Simulation summary

Q: What does r2SCAN+rVV10 give for antipolar orthorhombic Pbca ZrO<sub>2</sub> with a gallium cation fraction of 6.25% and a compensating oxygen-vacancy concentration of 1.56% of O sites (on a (001) polar-phase template at +1% epitaxial strain, in its own energetically favored orientation, one Zr<sub>30</sub>Ga<sub>2</sub>O<sub>63</sub> quasirandom configuration) (remark: not checked against measurements)?
A: The energy relative to the polar o-phase (Pca2_1) film is 3.5 meV per formula unit.

Q: What does r²SCAN give for Ir migration by the interstitial mechanism in NbB2 (P6/mmm)?
A: The magnetic moment of the iridium atom in the minimum-energy configuration is 0 Bohr magnetons, the ground-state relaxation volume is 25.1 Å3 and the d<sub>min</sub>(Ir-B) in the lowest-energy configuration is 2.00 angstrom.

Task: estimate the PBEsol on HSE06 geometries result for an oxygen divacancy in rutile germanium(IV) oxide (charge +1, spin 1/2, about C2h symmetry, nucleus: O with 3 Ge at 1.85 to 1.95 Å, 3.14 Å from the atom with the most spin, mean of 4 alike).
Answer: isotropic hyperfine interaction with the oxygen-17 nucleus -12.7 MHz, axial component of the ¹⁷O hyperfine tensor, (A∥ − A<sub>iso</sub>)/2 -1.83 MHz, oxygen-17 quadrupole coupling constant (QCC) 7.08 MHz and atomic spin population (Voronoi partitioning) 0.016 electrons

Q: What does rev-vdW-DF2 give for the band of the O-H stretch of OH bonded to Zr (the highest in wavenumber of 3 such; one mode per cell) at the reacting site before the step Zr-O-H* + HfCl4 → Zr-O-HfCl3* + HCl (earlier: ZrCl4 binds at O-H and loses Cl as HCl, then H2O replaces the grafted group's Cl with OH, releasing HCl (three times)) on α-cristobalite SiO<sub>2</sub>(101) with a single-silanol density of 4.9 nm⁻² (simulation cell of 1.6 nm²) (remark: such values missed their lab check in r2SCAN+rVV10)?
A: The band position (harmonic approximation) is 3796 cm⁻¹.

Q: What does PBEsol ΔSCF on r2SCAN+rVV10 geometries give for a surface W atom (bonded to 10 W, and to Cl and Si of the adsorbate; 0.1 Å above the adsorbate-free surface's top heavy atom) beside intact adsorbed SiH2Cl2 on bare W(110) (coverage 0.88 per nm²) (remark: its lab check passed, but had no case like this; at best metastable, as a reacted form is lower)?
A: The W 4f7/2 binding energy (referenced to the Fermi level, calibrated to one measured line) is 31.31 eV and the ΔBE(W 4f7/2) vs. the substrate peak is -0.08 eV.

Q: What does r²SCAN give for Fe impurity in zirconium disilicide (ZrSi<sub>2</sub>) (#63) (element-rich limits at μ<sub>i</sub> = μ<sub>i</sub>(pure element) or where a vacancy formation energy reaches zero, other compounds neglected) (remark: not checked against measurements)?
A: The Zr-rich equilibrium activation enthalpy of interstitial diffusion, with its most stable site as the zero of energy is 3.85 eV and the Si-rich equilibrium activation enthalpy of interstitial diffusion, with its most stable site as the zero of energy is 3.85 eV.

Task: estimate the HSE06 result for a titanium-on-hafnium substitution neighboring a lanthanum-on-hafnium substitution in ordered Hf<sub>0.5</sub>Zr<sub>0.5</sub>O<sub>2</sub> (#7) (polar orthorhombic phase, Hf and Zr in alternate (001) planes, charge 0, spin 1/2, about C1 symmetry, nucleus: O with 1 Ti at 1.86 Å, 1 Zr at 2.24 Å and 1 La at 2.60 Å, 2.23 Å from the atom with the most spin) (remark: a lower, rearranged state exists).
Answer: p contribution to the site's PAW-sphere spin magnetisation 0.305 electrons

Q: What does DD-PBE0 on HSE06 geometries give for a hydrogen interstitial defect neighboring a chlorine-on-oxygen substitution in baddeleyite (zirconium(IV) oxide) (charge -1, spin 1/2, on the O site with 3 Zr at a mean 2.09 Å, about C1 symmetry, nucleus: Zr with 7 O at 2.05 to 2.34 Å and 1 Cl at 3.28 Å, 4.02 Å from the atom with the most spin) (remark: hardly checked against measurements for such a metal; much of the isotropic part may be the PAW potential's error; the isotropic part is numerically unsure by about 3 MHz; the orbital term is left out, and may be large; the isotropic part lacks core polarization)?
A: The a<sub>iso</sub>(⁹¹Zr) is 4.71 MHz.